Task: estimate the HSE06+D3 result for C7H9NO2Se [P1, no. 1].
Answer: calculated direct band gap 5.221 eV

Task: estimate the r2SCAN meta-GGA result for ordered Ga0.25Al0.75P0.75Sb0.25 [R3m, no. 160].
Answer: calculated direct band gap 0.902 eV

Task: estimate the DFT (PBEsol) result for Na3Cu3As2Se2S6 [P1] (on the lattice of Na3Cu3P2Se2S6).
Answer: calculated direct band gap 0.941 eV

Q: What does M06-SX give for BaNiCl6 [R-3m, no. 166] (pressurized to 4 GPa)?
A: The calculated direct band gap is 1.304 eV and the median energy of optical transitions is 3.360 eV.

Task: estimate the r2SCAN+D3(BJ) result for C6H6S6 [P21/c, no. 14] (under uniaxial strain of +2.4% in the [010] direction, other dimensions fixed).
Answer: calculated direct band gap 2.553 eV

Q: What does HSE06@PBE give for KLaSn2O6 [I-42m, no. 121] (+1% (001) biaxial strain)?
A: The calculated direct band gap is 3.189 eV.

As measured, unstrained CdSnP2 (chalcopyrite, I-42d) has a band gap of 1.17 eV (298 K, direct).
Task: estimate the HSE06 hybrid DFT result for chalcopyrite CdSnP2 [I-42d] (-2% biaxial strain in the (100) plane).
Answer: calculated direct band gap 1.254 eV, hole eff. mass (directional harmonic avg.) 0.189 m₀, total energy per atom referenced to zero strain 6.243 meV per atom and mean in-plane normal stress in the tension-positive convention -1.904 GPa

Q: What does DFT (PBEsol) give for Cs2PdO2 [Immm, no. 71]?
A: The calculated direct band gap is 0.938 eV.

Task: estimate the DFT-LDA result for vacancy-ordered double perovskite Rb2SeBr6 [Fm-3m] (at 2 GPa).
Answer: calculated direct band gap 1.907 eV

Task: estimate the r2SCAN meta-GGA result for Ca2AlTaO6 [Fm-3m, no. 225].
Answer: calculated direct band gap 4.093 eV

Q: What does DFT (PBEsol) give for KF5 [I41/amd, no. 141]?
A: The calculated direct band gap is 1.143 eV.

Q: What does AM05 give for Sr4MgTe5 [I4/mmm, no. 139]?
A: The calculated direct band gap is 1.562 eV.